Simulation summary

Q: What does GGA-PBEsol give for Mo on a Si site at the Σ5 (310)[001] symmetric tilt grain boundary of CaF2-type NiSi2 (0.92 nm² per solute atom) (remark: not checked against measurements; the solute relaxes over 1 Å off that site)?
A: The segregation energy from its most stable form, off the lattice sites beside an empty Si site, in bulk NiSi2 (negative if bound) (most stable site) is -0.61 eV.

Q: What does harmonic transition-state theory on RPBE//rev-vdW-DF2 give for the reaction RuH2(PF3)4* → RuH(PF3)4* + H* on Al-terminated RuAl(100) precovered with 13.6 H per nm² (1.61 nm² cell) (remark: any barrier to entering the layer is left out; only an estimate, as no saddle converged; may be too fast, as any rise to the separated fragments isn't counted)?
A: The log10 of the reactive sticking coefficient at 300 °C, neglecting site blocking by the layer is -6.9.

Q: What does r2SCAN-D4/SMD//B3LYP-D4 with no outer waters and a literature proton hydration energy give for the aqueous-phase deprotonation step [Hf(C2O4)2(H2O)4] → [Hf(C2O4)2(OH)(H2O)2]⁻ + H2O + H⁺ (ligand, in any protonation state: oxalate) (remark: the same calculation in ωB97M-V/SMD missed its lab check; the method's mean absolute error on like measurements is 4.0 log units)?
A: The pK_a at 25 °C is -1.7.

Task: estimate the HISS result for F_O in amorphous In-Ga-Zn-O (In:Ga:Zn = 1:3:2) (mean across sites) (remark: a learned potential made the glass; not checked against measurements; some of its traps are shallow in r2SCAN, and may ionise in a larger cell).
Answer: charge-state transition level (+1/-1) under the CBM -0.08 eV